DFT results

r2SCAN gives the (2-30) surface of Ba12HgPt5O18 (P-1) a surface energy of 0.7 J/m².
r2SCAN gives the (1 5 0) facet of C49-TiSi2 a surface energy of 1.8 J/m².
r2SCAN gives the (0 1 0) facet of Zn2GaSbN4 (Pmn21) a surface energy of 1.1 J/m².
r2SCAN+rVV10 predicts that the (3 1 0) facet of LiAl5Sb4Te2 (C2) (remark: may be polar) has a surface energy of 0.7 J/m².
r2SCAN+rVV10 predicts that the (2 1 0) facet of MgCdS2 (Pna21) has a surface energy of 0.6 J/m².
r2SCAN predicts that the (11-20) surface of Pb3HgRu4O14 (R-3m) has a surface energy of 0.9 J/m².
r2SCAN predicts that the (2 0 -1) facet of Y3C2 (C2/m) has a surface energy of 0.9 J/m².
r2SCAN gives the (1 1 1) facet of Ta4MoFe (P4/mmm) a surface energy of 3.0 J/m².
r2SCAN+rVV10 gives the (001) surface of LaNbO4 (Pnma) a surface energy of 0.8 J/m².
r2SCAN gives the (100) surface of CsYCu2OI4 (C2/m) a surface energy of 0.0 J/m².
r2SCAN gives the (1 1 1) facet of TlCd2O2(BO3) (C2/m) a surface energy of 0.8 J/m².
r2SCAN+rVV10 predicts that the (210) surface of LiCl·H2O (Pmma) has a surface energy of 0.3 J/m².
r2SCAN+rVV10 predicts that the (1 0 1) facet of Cs3MgI5 (I4/mcm) has a surface energy of 0.2 J/m².
r2SCAN gives the (1 1 3) facet of Ti2Os4SnSi (P4/mmm) a surface energy of 2.6 J/m².
r2SCAN gives the (1 0 0) facet of Ti5V4C6 (P21/m) a surface energy of 2.3 J/m².
r2SCAN+rVV10 gives the (1 1 0) facet of VFeSb (F-43m) a surface energy of 1.8 J/m².
r2SCAN gives the (1 0 0) facet of La4Pt6O19 (Pn-3) a surface energy of 1.2 J/m².
r2SCAN+rVV10 predicts that the (1 1 2) facet of KTl3In4Te8 (P422) has a surface energy of 0.6 J/m².
r2SCAN predicts that the (3 1 0) facet of Re25Cd4 (I-43m) has a surface energy of 2.9 J/m².
r2SCAN gives the (1 0 1) facet of Hf3BN (Pnma) a surface energy of 2.6 J/m².
r2SCAN gives the (2 1 1) facet of CeHf2O6 (Pbcn) (remark: perhaps lowered by a distortion) a surface energy of 1.3 J/m².
r2SCAN+rVV10 predicts that the (1 0 -1) facet of CaSb3S3Br5 (Pm) has a surface energy of 0.2 J/m².
r2SCAN gives the (0 1 1) facet of Tb2Ni2Zn (Immm) (spin polarisation off) a surface energy of 1.3 J/m².
PBEsol predicts that the (2 0 1) facet of Ta3NbSi2 (Cmmm) has a surface energy of 2.9 J/m².
r2SCAN gives the (11-20) facet of Ti3W10C13 (P-6) a surface energy of 3.0 J/m².
r2SCAN gives the (1 2 0) facet of ScAl7O12 (Pc) a surface energy of 1.8 J/m².
r2SCAN predicts that the (110) surface of PbIn16Se7S16 (Cmm2) has a surface energy of 0.4 J/m².
r2SCAN gives the (1 0 2) facet of InAl3N4 (I-42m) a surface energy of 2.2 J/m².
r2SCAN gives the (1 1 -1) facet of OsSbP (P21/c) a surface energy of 1.4 J/m².
r2SCAN predicts that the (1 0 0) facet of Sc2Ti5Al13 (P4/mmm) has a surface energy of 1.6 J/m².
PBEsol gives the (10-11) facet of Li3Ni2 (R-3m) a surface energy of 0.9 J/m².
r2SCAN predicts that the (01-12) facet of LaWN3 (R3c) (remark: may be polar) has a surface energy of 1.7 J/m².